Formula, Space group, measured, Theory, Remark, Enthalpy of formation [eV/atom]
LiAg2, P-3m1, -, RPBE, -, -0.12
NiCo2Si6, Immm, -, DFT (PBE), -, -0.44
EuCd2As2, P-3m1, -, r2SCAN meta-GGA, doubtful: it includes the strain energy of another functional's geometry, -0.79
GeSi2O6, C222, -, DFT (PBEsol), -, -2.35
CuAg3Br4, P-43m, -, vdW-DF-cx, -, -0.41
LuLaTe6, Amm2, -, MACE-MPA-0 (machine-learned potential), doubtful: it includes the strain energy of another functional's geometry, -0.97
A15 Ta3Sb, -, -, LAK, -, -0.13
Pb2Si2GeC3, Fmm2, -, r2SCAN meta-GGA, doubtful: it includes the strain energy of another functional's geometry, 0.72
GaAl2As2P, P3m1, -, PBEsol+D3(BJ), doubtful: it includes the strain energy of another functional's geometry, -0.37
Ca2Pb3Sb3, P-4m2, -, PET-OMat-S (machine-learned potential), -, -0.37
CoCu3, C2/c, -, DFT (PBE), doubtful: it includes the strain energy of another functional's geometry, 0.13
NiRu3Si8, Pm-3m, -, r2SCAN meta-GGA, doubtful: it includes the strain energy of another functional's geometry, -0.30
CsRbFCl, P4mm, -, DFT (PBE), -, -2.27
WTiO4, Pmmm, -, SCAN, doubtful: it includes the strain energy of another functional's geometry, -2.61
Al2GaAs3, Cmc21, -, DFT (PBE), -, -0.43
CuPt-ordered In2PAs, R3m, -, PET-MAD-S 1.6+D3(BJ) (machine-learned potential), -, -0.36
HfSn2S2Se4, Cm, -, SevenNet-l3i5+D3(BJ) (machine-learned potential), -, -0.75
rocksalt zirconium nitride, -, formation enthalpy -355.28 kJ/mol (298 K), DFT (PBE), doubtful: it includes the strain energy of another functional's geometry, -1.83
Mo3Ge2Si4, C2/m, -, PET-OMat-S (machine-learned potential), -, -0.34
WSiGe, Pmmn, -, revPBE, doubtful: it includes the strain energy of another functional's geometry, -0.05
MoW3Se12, P4, -, PBE+D3(BJ), -, -0.05
IrCu, P-6m2, -, DFT (PBE), doubtful: it includes the strain energy of another functional's geometry, 0.14
monoclinic InGaO3, C2/m, -, DFT (PBEsol), -, -1.77
Th8Cd3Cu, P422, -, SevenNet-0 (machine-learned potential), -, -0.06